NiPd₂Ta (P4/mmm), (001)-plane biaxial strain: -3.6% | HSE06 | density of states within about 0.2 eV of the Fermi level 0.544 states/eV per atom | spin polarisation near the Fermi level 74.21 % | largest spin moment on one atom 0.426 μB | energy relative to the unstrained cell 43.52 meV/atom | mean in-plane stress, positive in tension -14.54 GPa
CaGeTe₂ (R3̄m) | mTASK | hole mass (harmonic mean over directions) 0.569 m_e